DFT results

compound, system, theory, remark, "log10(net TOF / s⁻¹) at 150 °C, without competing reactions", "log10(net TOF / s⁻¹) at 250 °C, without competing reactions", "log10(net TOF / s⁻¹) at 350 °C, without competing reactions"
"clean, unfunctionalized surface of amorphous HfO₂", "reaction Ru(tmm)(CO)3 → Ru(tmm)(CO)2* + CO (Ru(tmm)(CO)3 = tricarbonyl(trimethylenemethane)ruthenium) at a full inhibitor layer of (dimethylamino)trimethylsilane (bound by SiMe3(NMe2) → SiC3H9* + C2H6N*; 0.8 per nm²), 1.19 nm² cell, gas at 10 Pa", transition-state theory on HSE06-D3(BJ)//r²SCAN+rVV10, not checked against measurements; one patch of a glass that a learned potential made; with estimated vibrations, -9.1, -7.5, -6.4